crystal	space group	functional	result
Nb10CrRe	#139	MACE-MPA-0 (machine-learned potential)	formation energy from the elements -0.05 eV per atom
HfPd5Al	#123	HSE06	density of states within about 0.2 eV of the Fermi energy 0.153 states/eV per atom
Sr2Zn2Al	#71	MACE-MPA-0 (machine-learned potential)	K_0 34 GPa
InGa6As7	#160	r²SCAN	electron band mass 0.04 mₑ